Simulation summary

GGA-PBE run on WTaGe2Si2 (P4mm) finished: electronic DOS in a window of about ±0.2 eV centered on the Fermi energy = 0.236 states/eV per atom
GGA-PBE run on AuGaSe2 (C2/m) finished: electronic DOS in a window of about ±0.2 eV centered on the Fermi energy = 0.433 states/eV per atom, ⟨v_F⟩ = 6.351 10⁵ m/s